Simulation summary

Crystal; Space group; Case; Method; ΔE_f [eV]
Al3PtY3Ge2; No. 189; neutral platinum self-interstitial, 27-atom supercell, referenced to the pure elements; DFT-PBEsol; 1.9